Simulation summary

A lanthanum dopant on a zirconium site (La_Zr) in tetragonal TiZrHf2O8 (P-42m, no. 111) (1 in 4) was studied in DFT-PBEsol, where its lattice constant a equals 5.061 angstrom, its c-axis lattice parameter equals 5.140 angstrom, its mean dopant-site bond length (CN = 8) equals 2.414 angstrom and its volumetric strain based on volume per atom equals 2.889 %.
A silicon dopant on a germanium site (Si_Ge) (site 1 of 3) in hexagonal Fe6TiGe6 (P6/mmm, no. 191) (5.56% Si) was studied in DFT-PBE, where its lattice constant a equals 4.994 angstrom, its c-axis lattice parameter equals 8.052 angstrom, its mean dopant-site bond length (CN = 8) equals 2.576 angstrom and its volumetric strain based on volume per atom equals -1.357 %.